Computed values

compound  space group  case  method  remark  direct multiphonon capture cross-section at 300 K (electron capture at charge +2) [cm²]
3C-SiC  F-43m  interstitial C, net spin 0 μB at charge +2 and 1 μB at charge +1  DD-r2SCAN + one-dimensional multiphonon theory with HSE06 coupling  a lower electronic state was found; from an extrapolated curve; other routes probably dominate; such values missed their lab check badly, and real capture can be far faster  3.4e-20